Computed values

formula, case, functional, remark, enthalpy of mixing from the two-dimensional end members ZrCl2 and ZrF2 of the same structure type [meV/atom]
Zr3Cl4F2, 2D sheet, DFT-LDA, doubtful: it includes the strain energy of another functional's geometry, 3.324